{"formula": "orthorhombic Hf₂TiZrO₈", "sg": "No. 38", "xc": "AM05", "remark": "doubtful: the cell and its end members may not have kept one structure", "formation energy referenced to the Amm2 phases of Hf₃ZrO₈ and Ti₃ZrO₈ [meV/atom]": 23.47}
{"formula": "orthorhombic HfTi₂ZrO₈", "sg": "No. 38", "xc": "vdW-DF-cx", "remark": "doubtful: it includes the strain energy of another functional's geometry", "formation energy referenced to the Amm2 phases of Hf₃ZrO₈ and Ti₃ZrO₈ [meV/atom]": 40.84}